## YNi2Zn7 (Cmmm), spin polarization neglected
r²SCAN results
E_f: -0.24 eV/atom

## GdCoAl3 (Pm-3m)
r²SCAN results
E_f: -0.33 eV/atom

## BaCd2 (Imma)
r²SCAN results
E_f: -0.38 eV/atom

## Ba3NiO4 (R-3c)
r2SCAN+U results
E_f: -2.39 eV/atom

## CoAlBO4 (Imma)
r2SCAN+U results
E_f: -2.29 eV/atom

## α-GeSe (Pnma)
r2SCAN+rVV10 results
E_f: -0.21 eV/atom
measured: formation enthalpy -50.3 kJ/mol (298.15 K)

## TlOs(PO4)2 (P-3)
r²SCAN results
E_f: -1.81 eV/atom

## t-ZrO2
r2SCANh results
E_f: -3.75 eV/atom
measured: ZrO2 (phase not stated): formation enthalpy -1084.4 kJ/mol